DFT results

Formula; Case; Theory; Remark; Bulk-to-segregation-site energy difference for the solute, substitutional in bulk RuAl as reference (negative = exothermic segregation) [eV]
RuAl(110)/O-terminated α-quartz SiO2(0001) coincidence interface with Si substituted on Ru sites; solute occupying an Ru site 2.5 Å from the interface plane, one per 1.26 nm², surface cells matched 10:6, rotated by 0°, SiO2 strained 1.1% and -1%; r²SCAN; "not checked against measurements; an idealized interface, with no sites tried inside the SiO2; the partner has distorted; may not be fully relaxed; the host has moments that may be an artifact; the interface was relaxed in a higher electronic state"; -2.93